Simulation summary

DD-r²SCAN predicts that a F_C center in diamond (carbon) (spin-polarized, total moment 0 μB at charge state +1 and 1 μB at charge state 0) (remark: such values missed their lab check) has a vertical emission energy for radiative electron capture at charge state +1 of 4.07 eV, an optical ionization energy (vertical) for electron detrapping from charge 0 of 4.59 eV, a vertical transition energy for radiative hole capture, initial charge state 0 of 0.99 eV and a vertical photoionisation energy for hole release from charge state +1 of 1.52 eV.

RPBE//rev-vdW-DF2 predicts that the reaction Ta(CH3C(CH2)(CH3)N)* → Ta* + CH3C(CH2)(CH3)N* on Si-terminated TaSi2(10-12) (remark: this method puts whole depositions too far uphill) has a Δ_rE for separately adsorbed species of 0.64 eV.

PBE0-D3(BJ)/SMD//B3LYP-D4 with no outer waters gives the aqueous conversion of [Ta(C2O4)(OH)4]⁻ (distorted octahedral, singlet, ligand bound by 2 carboxyl O) to [TaO(C2O4)(OH)2(H2O)]⁻ (octahedral, singlet, ligand bound by 2 carboxyl O) (balanced by liquid water; ligand, in any protonation state: oxalate) (remark: not checked against measurements) a standard ΔG at 25 °C of 3.3 kJ/mol.

transition-state theory on ωB97M-V//r²SCAN+rVV10 gives the reaction [C6H4N3]* + MoO2Cl2 → Cl* + [C6H4N3]MoO2Cl at a full inhibitor layer of benzotriazole (bound by benzotriazole + OH* → C6H4N3* + H2O; 3.6 per nm²), less one molecule per cell, on amorphous Al2O3 with 7.2 OH per 100 Å² of surface (surface cell area 1.11 nm², p = 10 Pa) (remark: not checked against measurements; from a constrained structure, not a true saddle; one patch of a glass that a learned potential made; the slab has a lower form; with estimated vibrations) a lg(r_net / s⁻¹) per site, competing pathways excluded, T = 250 °C of -6.8, a lg(r_net / s⁻¹) per site, competing pathways excluded, T = 400 °C of -5.6 and a lg(r_net / s⁻¹) per site, competing pathways excluded, T = 550 °C of -4.8.

scalar-relativistic LDA gives the tantalum–bismuth neutral-atom pair in isolation (lowest electronic state found, relative to the separated-atom limit) (remark: not checked against measurements; lacks spin-orbit coupling, which matters here) an energy relative to the separated atoms at R = 2 Å of 0.966 eV, an energy relative to the separated atoms at R = 2.2 Å of -2.683 eV and an energy relative to the separated atoms at R = 2.4 Å of -3.874 eV.

ωB97X-D3(BJ) predicts that gaseous CF2BrCF2Br⁻ (doublet, anion of: 1,2-dibromotetrafluoroethane) has a minimum C-Br bond length of 2.072 angstrom, a longest C–Br bond length of 2.608 angstrom, a minimum C-F bond length of 1.332 angstrom, a longest C–F bond length of 1.339 angstrom and a C–C distance of 1.479 angstrom.

r²SCAN+rVV10 predicts that one Sc atom on free-standing monolayer 1T-PtSe2 with one Se vacancy in the upper face (where it lands from above) has a Q_B(Sc) of 1.63 e, a Hirshfeld atomic spin moment, Sc of 0.13 μB, a net spin moment of 1 μB and a shortest Sc–Pt interatomic distance of 2.49 angstrom.

ωB97X-D3(BJ) gives the gas-phase ligand exchange MoO2Br2 + Al(CH3)3 → MoO2(CH3)Br + Al(CH3)2Br an activation entropy at 298 K and 1 bar relative to the separated reactants on the singlet surface of -186.8 J/(mol K) and a zero-point vibrational energy contribution to the enthalpy of activation from separated reactants along the singlet path of 5.6 kJ/mol.